[r2SCAN with HSE06 band edges] quartz (silicon dioxide) in P3221, #154, S_O center, under the most favourable growth conditions for the dopant, Δμ_S = -1.14 eV and Δμ_O = -4.53 eV relative to the elemental phases (remark: an unsure finite-size correction; not checked against measurements): formation energy with Fermi level at valence band top (charge +2) = -1.31 eV
[r2SCAN with HSE06 band edges] zinc(II) selenide (ZnSe), Ca_Zn center, under the most favourable growth conditions for the dopant, Δμ_Ca = -2.92 eV and Δμ_Zn = 0 eV relative to the elemental phases (remark: not checked against measurements): formation energy with Fermi level at valence band top (charge 0) = 1.31 eV, formation energy with Fermi level in mid gap = 1.31 eV